Computed values

When CdMgCl4 (I-4) is calculated with PBE, the theoretical band gap is 4.0 eV.
When KNa7B4O10 (P1, #1) is calculated with r2SCAN, the mean electron mass is 0.52 electron masses.